Computed values

1. tetragonal NbTaSe (P4mm), P4mm ordering, 27% unlike pairs: HSE03 (remark: doubtful: it includes the strain energy of another functional's geometry) energy per atom referenced to the P4mm-ordered phase with 54% unlike pairs 3.189 meV/atom